First-principles data

According to r²SCAN+rVV10, trigonal Pd₃V₂S₈ (palladium vanadium sulfide) [P3̄m1] has a rms displacement at 298 K (Pd, c) of 0.139 Å, a rms displacement at 298 K (Pd, perpendicular to c) of 0.115 Å, a rms displacement at 298 K (V, c) of 0.123 Å, a rms displacement at 298 K (V, perpendicular to c) of 0.121 Å, a rms displacement at 298 K (S, c) of 0.142 Å and a rms displacement at 298 K (S, perpendicular to c) of 0.135 Å.
According to DFT-r2SCAN, La3Si2O8Cl [C2/c] has a rms displacement at 298 K (La, a) of 0.079 Å, a rms displacement at 298 K (La, b) of 0.077 Å, a rms displacement at 298 K (La, c) of 0.072 Å, a rms displacement at 298 K (Si, a) of 0.075 Å, a rms displacement at 298 K (Si, b) of 0.068 Å and a rms displacement at 298 K (Si, c) of 0.065 Å.
According to DFT-r2SCAN, 2H-CuAlO₂ [P6₃/mmc] has a rms displacement at 298 K (Cu, c) of 0.054 Å, a rms displacement at 298 K (Cu, perpendicular to c) of 0.098 Å, a rms displacement at 298 K (Al, c) of 0.063 Å, a rms displacement at 298 K (Al, perpendicular to c) of 0.055 Å, a rms displacement at 298 K (O, c) of 0.058 Å and a rms displacement at 298 K (O, perpendicular to c) of 0.064 Å.
According to r²SCAN+U, BaNiIrO6 [P312] has a rms displacement at 298 K (O, c) of 0.104 Å and a rms displacement at 298 K (O, perpendicular to c) of 0.093 Å.
According to r²SCAN+rVV10, hexagonal NaSnP (sodium tin phosphide) [P6₃mc] has a rms displacement at 298 K (Na, c) of 0.147 Å, a rms displacement at 298 K (Na, perpendicular to c) of 0.164 Å, a rms displacement at 298 K (Sn, c) of 0.118 Å, a rms displacement at 298 K (Sn, perpendicular to c) of 0.116 Å, a rms displacement at 298 K (P, c) of 0.135 Å and a rms displacement at 298 K (P, perpendicular to c) of 0.110 Å.
According to r²SCAN+rVV10, trigonal Rb₂LuScS₄ (rubidium lutetium scandium sulfide) [P3̄m1] has a rms displacement at 298 K (S, c) of 0.088 Å and a rms displacement at 298 K (S, perpendicular to c) of 0.086 Å.
According to DFT-r2SCAN, orthorhombic HoPS [Pnma] has a rms displacement at 298 K (S, a) of 0.072 Å, a rms displacement at 298 K (S, b) of 0.071 Å and a rms displacement at 298 K (S, c) of 0.077 Å.
According to DFT-r2SCAN, monoclinic Ca₂Si₉B₃₆C [Cm] has a rms displacement at 298 K (Ca, a) of 0.076 Å, a rms displacement at 298 K (Ca, b) of 0.077 Å, a rms displacement at 298 K (Ca, c) of 0.073 Å, a rms displacement at 298 K (Si, a) of 0.060 Å, a rms displacement at 298 K (Si, b) of 0.062 Å and a rms displacement at 298 K (Si, c) of 0.061 Å.
According to r²SCAN+U, triclinic Co(VO)₂(PO₄)₂·4H₂O [P1̄] has a rms displacement at 298 K (H, a) of 0.185 Å, a rms displacement at 298 K (H, b) of 0.185 Å, a rms displacement at 298 K (H, c) of 0.173 Å, a rms displacement at 298 K (P, a) of 0.067 Å, a rms displacement at 298 K (P, b) of 0.068 Å and a rms displacement at 298 K (P, c) of 0.086 Å.
At the DFT-r2SCAN level, MgZn2WN4 [I-42m] shows a rms displacement at 298 K (N, c) of 0.076 Å and a rms displacement at 298 K (N, perpendicular to c) of 0.072 Å.
According to DFT-r2SCAN, triclinic CuZn₂(PO₄)₂ [P1̄] has a rms displacement at 298 K (P, a) of 0.064 Å, a rms displacement at 298 K (P, b) of 0.071 Å, a rms displacement at 298 K (P, c) of 0.074 Å, a rms displacement at 298 K (O, a) of 0.085 Å, a rms displacement at 298 K (O, b) of 0.089 Å and a rms displacement at 298 K (O, c) of 0.096 Å.
According to DFT-r2SCAN, YbCuBi [P63mc] has a rms displacement at 298 K (Yb, c) of 0.098 Å, a rms displacement at 298 K (Yb, perpendicular to c) of 0.107 Å, a rms displacement at 298 K (Cu, c) of 0.188 Å, a rms displacement at 298 K (Cu, perpendicular to c) of 0.107 Å, a rms displacement at 298 K (Bi, c) of 0.098 Å and a rms displacement at 298 K (Bi, perpendicular to c) of 0.087 Å.
At the DFT-r2SCAN level, Be2SnSiAs4 [I-4] shows a rms displacement at 298 K (Be, c) of 0.095 Å, a rms displacement at 298 K (Be, perpendicular to c) of 0.095 Å, a rms displacement at 298 K (Sn, c) of 0.085 Å, a rms displacement at 298 K (Sn, perpendicular to c) of 0.083 Å, a rms displacement at 298 K (Si, c) of 0.081 Å and a rms displacement at 298 K (Si, perpendicular to c) of 0.081 Å.
According to r²SCAN+rVV10, orthorhombic CsYCdTe₃ (cesium yttrium cadmium telluride) [Cmcm] has a rms displacement at 298 K (Cd, a) of 0.128 Å, a rms displacement at 298 K (Cd, b) of 0.154 Å, a rms displacement at 298 K (Cd, c) of 0.117 Å, a rms displacement at 298 K (Te, a) of 0.115 Å, a rms displacement at 298 K (Te, b) of 0.126 Å and a rms displacement at 298 K (Te, c) of 0.115 Å.
At the DFT-r2SCAN level, orthorhombic SrAlH₅ (strontium aluminum hydride) [Pbcm] shows a rms displacement at 298 K (H, a) of 0.164 Å, a rms displacement at 298 K (H, b) of 0.156 Å and a rms displacement at 298 K (H, c) of 0.165 Å.
At the DFT-r2SCAN level, monoclinic CsZn₄(BO₃)₃ [P2/c] shows a rms displacement at 298 K (Cs, a) of 0.135 Å, a rms displacement at 298 K (Cs, b) of 0.137 Å, a rms displacement at 298 K (Cs, c) of 0.113 Å, a rms displacement at 298 K (Zn, a) of 0.102 Å, a rms displacement at 298 K (Zn, b) of 0.086 Å and a rms displacement at 298 K (Zn, c) of 0.101 Å.
At the DFT-r2SCAN level, tetragonal Fe-Co-Al compound Fe₃Co₄Al [P4/mmm] shows a rms displacement at 298 K (Fe, c) of 0.057 Å, a rms displacement at 298 K (Fe, perpendicular to c) of 0.057 Å, a rms displacement at 298 K (Co, c) of 0.057 Å, a rms displacement at 298 K (Co, perpendicular to c) of 0.058 Å, a rms displacement at 298 K (Al, c) of 0.062 Å and a rms displacement at 298 K (Al, perpendicular to c) of 0.064 Å.
According to r²SCAN+rVV10, hexagonal Ba₂Mn₂Bi₂O (barium manganese bismuth oxide) [P6₃/mmc] has a rms displacement at 298 K (O, c) of 0.093 Å and a rms displacement at 298 K (O, perpendicular to c) of 0.115 Å.
According to r²SCAN+rVV10, CuAuAl2Te4 [I-4] has a rms displacement at 298 K (Cu, c) of 0.137 Å, a rms displacement at 298 K (Cu, perpendicular to c) of 0.137 Å, a rms displacement at 298 K (Au, c) of 0.163 Å, a rms displacement at 298 K (Au, perpendicular to c) of 0.172 Å, a rms displacement at 298 K (Al, c) of 0.109 Å and a rms displacement at 298 K (Al, perpendicular to c) of 0.112 Å.
According to r²SCAN+rVV10, Sr2ZnAs2 [Cmc21] has a rms displacement at 298 K (Sr, a) of 0.096 Å, a rms displacement at 298 K (Sr, b) of 0.105 Å, a rms displacement at 298 K (Sr, c) of 0.109 Å, a rms displacement at 298 K (Zn, a) of 0.094 Å, a rms displacement at 298 K (Zn, b) of 0.121 Å and a rms displacement at 298 K (Zn, c) of 0.130 Å.
According to r²SCAN+U, rhombohedral MgMn(CO₃)₂ [R3̄] has a rms displacement at 298 K (O, c) of 0.098 Å and a rms displacement at 298 K (O, perpendicular to c) of 0.079 Å.
According to r²SCAN+rVV10, orthorhombic K₂NaInAs₂ (potassium sodium indium arsenide) [Ibam] has a rms displacement at 298 K (K, a) of 0.157 Å, a rms displacement at 298 K (K, b) of 0.145 Å, a rms displacement at 298 K (K, c) of 0.173 Å, a rms displacement at 298 K (Na, a) of 0.123 Å, a rms displacement at 298 K (Na, b) of 0.153 Å and a rms displacement at 298 K (Na, c) of 0.133 Å.
At the r²SCAN+rVV10 level, Bi2Sn3Se6 [R-3m] shows a rms displacement at 298 K (Bi, c) of 0.129 Å, a rms displacement at 298 K (Bi, perpendicular to c) of 0.109 Å, a rms displacement at 298 K (Sn, c) of 0.132 Å, a rms displacement at 298 K (Sn, perpendicular to c) of 0.117 Å, a rms displacement at 298 K (Se, c) of 0.115 Å and a rms displacement at 298 K (Se, perpendicular to c) of 0.100 Å.
At the DFT-r2SCAN level, monoclinic AlB₁₂C₂ [Cm] shows a rms displacement at 298 K (Al, a) of 0.048 Å, a rms displacement at 298 K (Al, b) of 0.083 Å, a rms displacement at 298 K (Al, c) of 0.064 Å, a rms displacement at 298 K (B, a) of 0.058 Å, a rms displacement at 298 K (B, b) of 0.056 Å and a rms displacement at 298 K (B, c) of 0.058 Å.
According to DFT-r2SCAN, rhombohedral Ba₂Nb₁₅O₃₂ (barium niobium oxide) [R3̄] has a rms displacement at 298 K (Ba, c) of 0.098 Å, a rms displacement at 298 K (Ba, perpendicular to c) of 0.135 Å, a rms displacement at 298 K (Nb, c) of 0.075 Å, a rms displacement at 298 K (Nb, perpendicular to c) of 0.071 Å, a rms displacement at 298 K (O, c) of 0.082 Å and a rms displacement at 298 K (O, perpendicular to c) of 0.082 Å.
At the DFT-r2SCAN level, tetragonal AgGaO₂ (silver gallium oxide) [I4̄2d] shows a rms displacement at 298 K (Ag, c) of 0.211 Å, a rms displacement at 298 K (Ag, perpendicular to c) of 0.137 Å, a rms displacement at 298 K (Ga, c) of 0.106 Å, a rms displacement at 298 K (Ga, perpendicular to c) of 0.095 Å, a rms displacement at 298 K (O, c) of 0.129 Å and a rms displacement at 298 K (O, perpendicular to c) of 0.110 Å.
At the r²SCAN+U level, tetragonal Sr₃CaMn₂O₈ (strontium calcium manganese oxide) [P4mm] shows a rms displacement at 298 K (O, c) of 0.085 Å and a rms displacement at 298 K (O, perpendicular to c) of 0.087 Å.
At the DFT-r2SCAN level, MoSi2-type Ti2Zn [I4/mmm] shows a rms displacement at 298 K (Ti, c) of 0.083 Å, a rms displacement at 298 K (Ti, perpendicular to c) of 0.080 Å, a rms displacement at 298 K (Zn, c) of 0.097 Å and a rms displacement at 298 K (Zn, perpendicular to c) of 0.097 Å.
According to r²SCAN+U+rVV10, triclinic WBrCl₃ [P1̄] has a rms displacement at 298 K (W, a) of 0.126 Å, a rms displacement at 298 K (W, b) of 0.123 Å, a rms displacement at 298 K (W, c) of 0.124 Å, a rms displacement at 298 K (Br, a) of 0.140 Å, a rms displacement at 298 K (Br, b) of 0.142 Å and a rms displacement at 298 K (Br, c) of 0.141 Å.
According to r²SCAN+U, La2MnTiO6 [P21/c] has a rms displacement at 298 K (Ti, a) of 0.064 Å, a rms displacement at 298 K (Ti, b) of 0.066 Å, a rms displacement at 298 K (Ti, c) of 0.064 Å, a rms displacement at 298 K (O, a) of 0.085 Å, a rms displacement at 298 K (O, b) of 0.088 Å and a rms displacement at 298 K (O, c) of 0.087 Å.
At the DFT-r2SCAN level, orthorhombic VCoAs (vanadium cobalt arsenide) [Pnma] shows a rms displacement at 298 K (V, a) of 0.067 Å, a rms displacement at 298 K (V, b) of 0.066 Å, a rms displacement at 298 K (V, c) of 0.064 Å, a rms displacement at 298 K (Co, a) of 0.062 Å, a rms displacement at 298 K (Co, b) of 0.062 Å and a rms displacement at 298 K (Co, c) of 0.060 Å.
At the r²SCAN+rVV10 level, KCeS2 [R-3m] shows a rms displacement at 298 K (K, c) of 0.112 Å, a rms displacement at 298 K (K, perpendicular to c) of 0.127 Å, a rms displacement at 298 K (Ce, c) of 0.099 Å, a rms displacement at 298 K (Ce, perpendicular to c) of 0.078 Å, a rms displacement at 298 K (S, c) of 0.099 Å and a rms displacement at 298 K (S, perpendicular to c) of 0.094 Å.